| Crystal | Symmetry | Method | Result |
|---|---|---|---|
| MgB2SiN4 | I-42m | MACE-MPA-0 (machine-learned potential) | modulus of rigidity (Hill average) 132.9 GPa; Young's modulus (Voigt–Reuss–Hill average) 333.4 GPa; C11 336.9 GPa; C12 169.4 GPa; C13 165.0 GPa; C33 367.9 GPa |
| MgHg2ZnTe4 | Pmm2 | MACE-MPA-0 (machine-learned potential) | modulus of rigidity (Hill average) 14.68 GPa; Young's modulus (Voigt–Reuss–Hill average) 38.86 GPa; Hill-averaged Poisson ratio 0.323; isotropic aggregate V_P 3.059 km/s; polycrystalline transverse sound velocity 1.563 km/s; θ_D^el 160.0 K |